crystal & symmetry & system & theory & result \\
\hline
Zn2SSe & Cm & +0.5% biaxial strain in the (100) plane & HSE06@PBE & calculated minimum direct band gap 2.747 eV \\
VSiC$_{2}$ & P6$_{3}$mc & - & PBEsol & formation energy 0.10 eV/atom \\